Simulation summary

[harmonic transition-state theory on optB88-vdW//rev-vdW-DF2] dissociation step *CCHCO → *CHC + *CO on the (111) facet of Pt (remark: the same calculation in rev-vdW-DF2 missed its lab check on barriers): base-10 logarithm of the forward reaction rate constant in s⁻¹ at 200 °C = 5.3, base-10 logarithm of the forward reaction rate constant in s⁻¹ at 300 °C = 6.9, base-10 logarithm of the forward reaction rate constant in s⁻¹ at 400 °C = 7.9, 300 °C reverse rate constant per site at unit coverages, log10(k/s⁻¹) = 6.0
[DFT-HSE06] diamond cubic Si (space group Fd-3m), Au on Si's site next to B on Si's site, in its lowest form at each charge (remark: the spin is unsure; the pair may not be bound): hydrostatic strain-induced shift in formation energy for charge state q = -1 at ΔV/V = -1.5%, with E_F at the valence band maximum = -128 meV, hydrostatic strain-induced shift in formation energy for charge state q = -1 at ΔV/V = +1.5%, with E_F at the valence band maximum = 120 meV, formation energy shift for q = -1 at E_F = E_V under +2% in-plane biaxial strain on (001), energetically preferred orientation = 13 meV, ΔE_form (-1% strain, uniaxial stress ∥ [110], q = -1, E_F at VBM, most stable orientation) = -134 meV, ΔE_form (+1% strain, uniaxial stress ∥ [110], q = -1, E_F at VBM, most stable orientation) = -3 meV
[optB88-vdW//rev-vdW-DF2] reaction Ni(CO)4* → Ni(CO)3* + CO* on Ni-terminated δ-Ni2Si(100) (axes b < a < c) precovered with 2.9 N(CH3)2 per nm², lateral cell area: 1.05 nm² (remark: the same calculation in rev-vdW-DF2 missed its lab check on clean surfaces' barriers; the layer rearranges into a higher form than its reference, and a lower one may exist; the saddle is mainly another motion than the bond's breaking): apparent activation barrier, referenced to the gas-phase reactant = -1.65 eV
[DFT-HSE06] m-zirconium oxide, Os substituting for Zr, charge +2, spin 1, about C1 symmetry, nucleus: O with 1 Os at 1.93 Å and 2 Zr at 2.19 to 2.21 Å, 1.93 Å from the atom with the most spin: ¹⁷O A-tensor eigenvalue of smallest magnitude = -1.69 MHz, oxygen-17 hyperfine interaction tensor eigenvalue with the middle absolute value = 9.76 MHz, principal component of A(¹⁷O) with the largest absolute value = -27.8 MHz, core correction A_1c to the ¹⁷O Fermi-contact hyperfine coupling = 11.4 MHz
[r2SCAN-D4/SMD//B3LYP-D4] the aqueous cleavage of the Si-O bond of Si(OH)2-O in the ring Si(OH)2O(SiH2O)3 (a cluster model of SiO2) by HF with HCl, 3 further explicit waters, etchant at 1 mol/L, its parts already together, associative path (remark: this method missed its lab check; the change with temperature is unreliable): log10(k_Eyring/s⁻¹) per bond at 80 °C with 1 mol/L pre-associated etchant = 3.4
[PBE0-D3(BJ)/SMD//B3LYP-D4 with 12 explicit outer waters] the aqueous equilibrium [TiO(C4H6O6)(H2O)4]²⁺ ⇌ [Ti(C4H5O6)(OH)2(H2O)2]⁺ + H2O + H⁺, ligand, in any protonation state: L-tartrate (remark: the same calculation in ωB97M-V/SMD missed its lab check; the method's mean absolute error on like measurements is 2.2 log units): ionisation constant pKa at 25 °C = -3.3
[a mean-field microkinetic model on r2SCAN+rVV10//rev-vdW-DF2 (worse than guessing on published processes)] three-step CpMo(CO)2(NO)–O₂–H₂ sequence for thermal ALD of Mo on Mo(111), doses: 10 Pa for 2 s then 100 Pa for 10 s then 100 Pa for 10 s, with 5 s purges (remark: this model missed its lab check; the precursor already loosens a ligand as it lands; the model has no sink for the precursor's carbon, so any that stays limits growth; saturation is unsure, as dense layers rebuild the surface; self-limited growth, with solid MoO2 favoured): net Mo loading per cycle at T = 300 °C = 3.7 atoms/nm²
[DFT-HSE06] 4H-carborundum (space group No. 186), F–Ga complex (F_C–Ga_Si), 4H polytype, charge +1, spin 1/2, on the hexagonal site of Si and the quasi-cubic site of C, about C1 symmetry, nucleus: C with 4 Si at 1.85 to 1.89 Å, 1.85 Å from the atom with the most spin (remark: this charge is never the stable one): smallest-magnitude principal value of the ¹³C hyperfine tensor = 1.26 MHz, ¹³C hyperfine principal value A_2 (intermediate in magnitude) = 1.42 MHz, ¹³C hyperfine principal value A_zz (largest in magnitude) = 12.0 MHz, core-polarization correction to the ¹³C Fermi-contact hyperfine coupling = -2.47 MHz